DFT results

M-phase (P21/c) Hf₀.₅Zr₀.₅O₂ (111) film with 5 layers of metal ions and vacuum on both sides, 3 NH₃ adsorbed on each side of the slab per 49 Å² cell, alternating Hf and Zr cation planes by one-shot HSE06 on r2SCAN+rVV10 orbitals and geometries (remark: this method missed its lab check; sensitive to the arrangement of H; the k-mesh can miss a band edge) => ionisation energy I from bulk Ev at the face with higher E_vac 5.82 eV, ionization energy from the bulk VBM at the surface with the lower vacuum level 5.23 eV
gas-phase reaction Al(CH3)2I → Al(CH3)I + CH3 by rev-vdW-DF2//PBE0-D3(BJ) (remark: not checked against measurements) => ΔHr(T = 298 K) 320.8 kJ/mol
4H-SiC(0001), with one H on each top Si atom, Mo(CO)6 adsorbed, 0.98 nm² cell, gas at 10 Pa by transition-state theory on ωB97M-V//r2SCAN+rVV10 (remark: not checked against measurements; on the hexagonally stacked one of this polytype's two terraces) => log10 of the equilibrium fractional coverage of the molecular (non-dissociated) precursor state at 250 °C, ignoring its reactions -9.8
aqueous equilibrium [MoO3Cl]⁻ + Cl⁻ + H2O + H⁺ ⇌ [MoO2Cl2(OH)(H2O)]⁻ by ωB97M-V/C-PCM//B3LYP-D4 with no outer waters and a literature proton hydration energy (remark: not checked against measurements, and ωB97M-V/SMD's mean absolute error on binding constants is 8.1 log units) => log K value for the reaction at 25 °C -0.5